Calculated properties

outward diffusion of B at the Ni/Si-terminated NiSi(111) surface (axes b < a < c, 1.3 B atoms/nm², from its most stable site 2.15 to 4.3 Å deep to that up to 2.15 Å deep) was studied in rev-vdW-DF2 (remark: not checked against measurements; rough, as the saddle is mainly a motion of other atoms; the saddle leads to a state with a displaced host atom), where its ZPE correction to Ea equals -0.02 eV and its pre-exponential factor at 300 °C equals 7.6e+12 s⁻¹. Within rev-vdW-DF2, N penetration into Ir(100) (1.7 × 10¹⁴ N atoms/cm², from the preferred adsorption site to the preferred site up to 2.15 Å below the surface) (remark: the real surface reconstructs, unlike this one; rough, as the saddle is mainly a motion of other atoms) is found to have a ZPE correction to Ea of 0.01 eV and a pre-exponential factor at 300 °C of 3.2e+12 s⁻¹. Within rev-vdW-DF2, H out-diffusion at the Al/Rh-terminated RhAl(110) surface (8 H adatoms per cell (10.6 nm⁻²), the most weakly bound one resurfacing from its preferred site at most 2.15 Å deep to its preferred surface site while the rest remain adsorbed) (remark: not checked against measurements; rough, as the saddle is mainly a motion of other atoms) is found to have a ZPE correction to Ea of -0.06 eV and a pre-exponential factor at 300 °C of 1.1e+13 s⁻¹.